DFT results

compound & symmetry & case & theory & remark & result \\
\hline
Zr3InB4 & Pmmm & - & r2SCAN+SOC & - & average DOS within approximately ±0.2 eV of the Fermi level 0.305 states/eV per atom \\
ScMnPt2 & I4/mmm, No. 139 & - & PBEsol & - & total magnetic moment per atom 1.0 μ_B/atom \\
BaHfN2 & I-42d, No. 122 & - & LDA & - & V/N 18 Å³ per atom \\
TiSnTe & P4/nmm, No. 129 & - & AM05 & - & calculated VBM–CBM gap 0.0 eV \\
LaAl2C2 & P-3m1, No. 164 & - & HSE06 & - & calculated VBM–CBM gap 0.0 eV \\
FeRhPt4 & Amm2, No. 38 & lattice parameters set to FeRhNi4 values & vdW-DF-C09 & - & total magnetic moment per atom 0.6 μ_B/atom \\
ordered Cd0.25Hg0.75S0.75Te0.25 & R3m, No. 160 & - & Stillinger-Weber (force field) & - & VRH shear modulus G 23.70 GPa; aggregate Young's modulus Y (VRH) 62.73 GPa; C11 93.01 GPa; C12 42.67 GPa; C13 40.79 GPa; C33 98.76 GPa \\
YMn2Si2 & I4/mmm, No. 139 & - & mBEEF & doubtful & E_f -0.5 eV/atom \\
ordered ZnS0.8Se0.2 & Imm2, No. 44 & - & Stillinger-Weber (force field) & - & lowest q = 0 optical phonon frequency ν_opt (minus sign if imaginary) 68.51 1/cm \\
WNbS3Te & P3m1 & - & HSE06+D3(BJ) & - & calculated VBM–CBM gap 0.0 eV \\
Y2Ir3Zn & R-3m, No. 166 & - & MACE-MPA-0 (machine-learned potential) & - & C44 35.32 GPa; ν (Hill average) 0.368; aggregate compressional wave velocity V_P 4.149 km s⁻¹; speed of sound (shear waves, polycrystal) 1.894 km s⁻¹; Debye characteristic temperature from elastic data 241.9 K \\
ordered Hg0.25Cd0.75S0.75Se0.25 & R3m, No. 160 & - & HSE06 & - & calculated VBM–CBM gap 1.2 eV \\